{"compound": "gas-phase formation of SiHCl₂CH₃ and Al(CH₃)₂Cl from SiHCl₃ and Al(CH₃)₃ via ligand exchange", "method": "ωB97M-V//ωB97X-D3(BJ)", "Eckart tunneling factor at the highest transition state (100 °C)": 1, "Eckart tunneling factor at the highest transition state (200 °C)": 1, "Eckart tunneling factor at the highest transition state (300 °C)": 1, "Eckart tunneling factor at the highest transition state (400 °C)": 1}
{"compound": "amorphous HfO2 with 6.7 OH per nm²", "system": "reaction [CH3S]* + HfCp(NMe2)3 → NMe2* + [CH3S]Hf(C5H5)(NMe2)2 (HfCp(NMe2)3 = (cyclopentadienyl)tris(dimethylamido)hafnium) at a full inhibitor layer of methanethiol (bound by MeSH + OH* → CH3S* + H2O; 3.3 per nm²), less one molecule per cell,, 1.19 nm² cell, gas at 10 Pa", "method": "transition-state theory on ωB97M-V//r²SCAN+rVV10", "remark": "not checked against measurements; one patch of a glass that a learned potential made; with estimated vibrations", "log10 of the net rate per site in s⁻¹, ignoring competing reactions (150 °C)": -4.4, "log10 of the net rate per site in s⁻¹, ignoring competing reactions (250 °C)": -4.1, "log10 of the net rate per site in s⁻¹, ignoring competing reactions (350 °C)": -4.2}
{"compound": "Cu substituting for Ni at the Σ5 (310)[001] symmetric tilt grain boundary in CsCl-type NiAl", "system": "one solute atom per 0.78 nm²", "method": "DFT-r2SCAN", "remark": "not checked against measurements; the host has moments that may be an artifact", "Rice-Wang change in the work of separation per solute atom (negative if embrittling) (solute left where the cleavage finds it) [eV]": -0.47, "change in the work of separation per area (solute left where the cleavage finds it) [J/m²]": -0.10, "free-surface segregation energy from a substitutional site in bulk NiAl (negative if bound) (solute left where the cleavage finds it) [eV]": -0.73}
{"compound": "Ru(0001), with a full layer of H in fcc hollows", "system": "C atom (in C6H12; bonded to 2 H and 2 C; one of 2 alike) of reacted 3-hexyne (turned into C6H11 (with H from the slab, on H and Ru)), coverage 0.99 per nm²", "method": "r²SCAN ΔSCF on r²SCAN+rVV10 geometries", "remark": "its lab check passed, but had no case like this; other products may be lower", "core-level C 1s binding energy (from the Fermi level, calibrated to one measured line) [eV]": 284.17}
{"compound": "gas-phase dissociative ionization e⁻ + TiEtCl → TiEt + Cl⁺ + 2 e⁻", "method": "PBE0-D3(BJ)//ωB97X-D3(BJ)", "remark": "not checked against measurements", "thermochemical threshold energy at 0 K [eV]": 17.94}
{"compound": "beta-Ga₂O₃", "system": "C replacing O, O site surrounded by 3 Ga atoms averaging 1.87 Å away, m_tot(q = +1) = 1 μB, m_tot(q = 0) = 0 μB", "method": "DD-r²SCAN", "remark": "one charge is never the lowest (negative U); such values missed their lab check", "emission width at 0 K (electron capture at charge +1) [eV]": 0.66}
{"compound": "Hf(NMe2)4 adsorbed on θ-TaN(0001), with a full layer of NH in the places of the next N", "system": "adsorbed as the whole molecule, 1.12 per square nanometre", "method": "rev-vdW-DF2", "remark": "not checked against measurements; an idealized termination", "adsorption energy (negative if bound) [eV]": -0.80}
{"compound": "solid-phase Al(C₇H₁₃N)Cl₂H (with C₇H₁₃N given by the SMILES C₁CN₂CCC₁CC₂)", "system": "molecular crystal, space group P21/c, hypothetical packing copied from the Ga analogue", "method": "rev-vdW-DF2", "remark": "this method missed its lab check on differences between like compounds; this functional's sublimation energies depend on the pseudopotentials", "static sublimation energy (no vibrations) [kJ/mol]": 111.2, "sublimation enthalpy at 298 K [kJ/mol]": 106.7, "energy to separate the crystal into unrelaxed molecules [kJ/mol]": 114.7, "energy change of a free molecule on relaxing from its shape in the crystal [kJ/mol]": -3.5}
{"compound": "zinc-blende AlP", "space_group": "F-43m", "system": "Cu on Al's site, charge -2, no free-carrier scattering, 1e20 defects/cm³, 300 K, relaxation-time approximation", "method": "PBEsol (partly with r²SCAN force constants) + T-matrix and Boltzmann transport", "remark": "the same calculation in r2SCAN missed its lab check on dopants that give free carriers; the defect's scattering is probably a little low", "phonon frequency (below which 50% of the heat is carried) [THz]": 2.0, "phonon mean free path (below which 50% of the heat is carried) [nm]": 290}
{"compound": "amorphous InGaZnO₄ (a-InGaZnO₄)", "system": "O atom (bonded to 1 In and 2 Ga; 3.20 Å from the defect) at an O vacancy (charge 0; the missing O was bonded to 1 In and 3 Zn; nearest metals Zn at 1.6 Å, Zn at 1.8 Å, In at 1.9 Å, Zn at 2.5 Å and Ga at 3.3 Å)", "method": "DFT-r2SCAN", "remark": "such values missed their lab check; a learned potential made the glass", "quadrupole coupling C_Q of ¹⁷O [MHz]": 4.34, "field-gradient asymmetry η": 0.40}
{"compound": "amorphous mixed oxide of indium, gallium and zinc in the atomic proportions 3:2:1", "system": "In atom (neighbours O at 2.06, 2.17, 2.22, 2.24 and 2.40 Å; H at 1.80 Å; nearest metal Ga at 3.20 Å; 1.8 Å from the defect) at an O vacancy holding one H (charge +1; as H on metal; the missing O was bonded to 2 In and 2 Ga; nearest metals In at 2.0 Å, Ga at 2.3 Å, In at 2.3 Å, Ga at 2.4 Å and In at 2.9 Å)", "method": "r²SCAN ΔSCF", "remark": "not checked against measurements; a learned potential made the glass; without the cell's charged background, about 0.2 eV higher per unit of positive charge", "core-level In 3d binding-energy shift (relative to its element's mean in the defect-free film) [eV]": 0.00}
{"compound": "TiN(111), with a full layer of O in the places of the next N, and H on one O in three", "system": "Xe atom (no bond to the surface) of reacted XeF2 (split into Xe (with no bond to the surface) and 2 × F (on Ti)), coverage 1.08 per nm²", "method": "r²SCAN ΔSCF on r²SCAN+rVV10 geometries", "remark": "not checked against measurements; an idealized termination; other products may be lower", "initial-state part of the Xe 3d5/2 shift (relative to Xe bonded to 2 F in gaseous XeF2, after adding the adsorbate-free surface's work function) [eV]": -3.66}
{"compound": "amorphous mixed oxide of indium, gallium and zinc in the atomic proportions 1:3:2", "system": "O atom (bonded to 1 In and 3 Zn at 1.97 to 2.09 Å), sample 4, generated by quenching, no defect introduced", "method": "HSE06 on r²SCAN geometries", "remark": "such values missed their lab check; a learned potential made the glass", "quadrupole coupling C_Q of ¹⁷O [MHz]": -2.54}
{"compound": "the product complex of the gas-phase ligand exchange RhCl3 + Al(CH3)3 → Rh(CH3)Cl2 + Al(CH3)2Cl", "system": "singlet", "method": "ωB97X-D3(BJ)", "Al-Cl distance (bond that the reaction forms) [Å]": 2.11, "Al-Cl Mayer bond order (bond that the reaction forms)": 1.16}
{"compound": "SiCl₃CH₂CHCH₂* → CH₂CHCH₂* + SiCl₃* on Si-terminated NiSi₂(111)", "method": "rev-vdW-DF2", "C-Si distance in the transition state (breaking bond) [Å]": 2.02, "magnitude of the transition state's imaginary frequency (rigid slab) [cm-1]": 82, "net Bader charge on the adsorbate in the transition state [e]": -0.57, "zero-point correction to the forward barrier [eV]": -0.07}
{"compound": "isolated Ni atom on pristine Pnma-NiSi(010) (b < a, c)", "method": "r²SCAN+rVV10", "remark": "the thin slab distorts; the surface is metastable, as it has a lower form", "distance to the nearest Si atom (at the easiest hop's saddle) [Å]": 2.13, "height above the clean surface's outermost atom (at the easiest hop's saddle) [Å]": 1.08, "Bader charge (at the easiest hop's saddle) [e]": -0.32, "magnitude of its Hirshfeld spin moment (at the easiest hop's saddle) [μB]": 0.00}
{"compound": "the reaction AlH2(N(CH3)3)* → AlH(N(CH3)3)* + H* on Al-terminated Al3Ta(110)", "method": "optB88-vdW//rev-vdW-DF2", "remark": "this method puts whole depositions too far uphill", "reaction energy (each species adsorbed separately) [eV]": 0.64}
{"compound": "an O vacancy with added F near the interface of amorphous HfO2 on amorphous In2O3", "system": "0.0 Å into the amorphous HfO2 from interface 1", "method": "DFT-HSE06", "remark": "one site in one model; a lower structure may be missing; not checked against measurements", "binding energy (positive if bound) relative to a free F atom (Fermi level at the VBM of amorphous In2O3) [eV]": 2.96, "binding energy (positive if bound) relative to a free F atom (Fermi level at mid-gap of amorphous In2O3) [eV]": 3.98, "binding energy (positive if bound) relative to a free F atom (Fermi level at the CBM of amorphous In2O3) [eV]": 5.00}
{"compound": "zinc-blende InP", "space_group": "F-43m", "system": "Sb on In's site, charge +2, no free-carrier scattering, 1e20 defects/cm³, 300 K, relaxation-time approximation", "method": "r²SCAN + T-matrix and Boltzmann transport", "remark": "this method missed its lab check on dopants that give free carriers; the defect's scattering is probably a little low", "phonon frequency (below which 50% of the heat is carried) [THz]": 1.3, "phonon mean free path (below which 50% of the heat is carried) [nm]": 590}
{"compound": "Σ3 (111)[1-10] symmetric tilt grain boundary in bcc Mo", "system": "0 K tensile test normal to the GB at fixed cross section, bicrystal model with 30 sites, 4.5 Å smallest width and 14 Å GB spacing, plane waves up to 450 eV, elongation relative to the clean bicrystal, tension positive", "method": "DFT-PBEsol", "normal stress (at 18% strain) [GPa]": 36.3, "normal stress (at 21% strain) [GPa]": 38.6, "normal stress (at 22.5% strain) [GPa]": 39.5}
{"compound": "Al–CH₃CH(CH₂)CH₃ bond scission in Al(CH₃CH(CH₂)CH₃)(Me-amd)* yielding Al(Me-amd)* + CH₃CH(CH₂)CH₃* on CoAl(110) with Al/Co termination", "system": "Me-amd: N,N'-dimethylacetamidinate", "method": "RPBE//rev-vdW-DF2", "activation barrier from the adsorbed reactant [eV]": 0.21}
{"compound": "pristine CoSi₂(111) terminated by a complete Si–Co–Si triple layer", "system": "I atom (bonded to Co and Si of the surface) of reacted HI (split into I (on Co and Si) and H (on Co)), coverage = 0.91/nm2", "method": "r²SCAN+rVV10", "remark": "other products may be lower", "bond length I-Co (to the surface) [Å]": 2.63, "bond length I-Si (to the surface) [Å]": 2.72, "height above the adsorbate-free surface's top heavy atom [Å]": 2.1}
{"compound": "Ir(CH₂CHCH₂)* → Ir* + CH₂CHCH₂* on the Ir(211) surface", "method": "r²SCAN+rVV10//rev-vdW-DF2", "remark": "this method puts whole depositions too far uphill", "reaction energy (each species adsorbed separately) [eV]": -0.25}
{"compound": "Si2ON2", "space_group": "Cmc21", "system": "Ru on Si's site", "method": "DD-RSH-CAM", "distance from the Ru atom to its nearest neighbour, O (charge -1) [Å]": 1.91, "displacement of the Ru atom from the lattice site (charge -1) [Å]": 0.30, "distance from the Ru atom to its nearest neighbour, O (charge -2) [Å]": 1.95, "displacement of the Ru atom from the lattice site (charge -2) [Å]": 0.40, "distance from the Ru atom to its nearest neighbour, N (charge -3) [Å]": 2.06, "displacement of the Ru atom from the lattice site (charge -3) [Å]": 0.65}